## zinc-blende BP (F-43m), Ni on B's site
HSE06 results
remark: this method missed its lab check
upper limit of the stable charge-state range: 1 e

## GaN, Sr-on-Ga substitution
r²SCAN with HSE06 band edges results
remark: this method missed its lab check
upper limit of the stable charge-state range: 1 e
lowest stable net charge: -1 e

## InAl7N8 (No. 8), interstitial Si atom, ordered alloy
DD-RSH-CAM results
remark: a lower state may be missing; the guest may have taken a host atom's site; this method missed its lab check
upper limit of the stable charge-state range: 4 e

## GeSi3 (No. 115), Ba-on-Ge substitution, ordered alloy
r²SCAN with HSE06 band edges results
remark: this method missed its lab check
upper limit of the stable charge-state range: 0.00 e
lowest stable net charge: -1 e

## cubic Sc2O3 (No. 206), Cr-on-Sc substitution, 8a site, CN = 6 (O), d_avg = 2.12 Å
HSE06 results
remark: this method missed its lab check
upper limit of the stable charge-state range: 2 e
lowest stable net charge: -1 e

## trigonal Te, substitutional C impurity
DD-RSH-CAM results
remark: a further charge may be stable; this method missed its lab check
upper limit of the stable charge-state range: 0.00 e

## rutile GeO2, Pb-on-Ge substitution
DD-RSH-CAM results
remark: a charge may not be stable; a further charge may be stable
upper limit of the stable charge-state range: 2 e
lowest stable net charge: 0.00 e

## zincblende CdS, interstitial Cu atom
DD-RSH-CAM results
remark: a lower state may be missing; this method missed its lab check
upper limit of the stable charge-state range: 2 e
lowest stable net charge: 0.00 e

## wurtzite CdSe, interstitial H atom
DD-RSH-CAM results
remark: a charge may not be stable; a further charge may be stable; this method missed its lab check
upper limit of the stable charge-state range: 1 e
lowest stable net charge: -1 e

## 4H-SiC, interstitial Ta atom
HSE06 results
remark: a lower state may be missing; a charge may not be stable; this method missed its lab check
upper limit of the stable charge-state range: 4 e

## 2H-WS2, In-on-W substitution
r²SCAN+rVV10 with HSE06 band edges results
remark: this method missed its lab check
upper limit of the stable charge-state range: 0.00 e
lowest stable net charge: -2 e

## alpha-AlF3 (R-3c), interstitial H
HSE06 results
upper limit of the stable charge-state range: 1 e
lowest stable net charge: -1 e

## ZnInGaO4 (No. 160), Gd-on-Zn substitution
HSE06 results
remark: a further charge may be stable; this method missed its lab check
upper limit of the stable charge-state range: 1 e
lowest stable net charge: 0.00 e

## InN, Ce-on-In substitution
HSE06 results
remark: a further charge may be stable; this method missed its lab check
upper limit of the stable charge-state range: 1 e
lowest stable net charge: 0.00 e

## cuprite Cu2O, interstitial Ru atom
r²SCAN with HSE06 band edges results
remark: a lower state may be missing; the guest may have taken a host atom's site; a further charge may be stable
upper limit of the stable charge-state range: 1 e

## normal spinel MgAl2O4, Ge-on-Mg substitution
r²SCAN with HSE06 band edges results
remark: a further charge may be stable
upper limit of the stable charge-state range: 2 e
lowest stable net charge: 0.00 e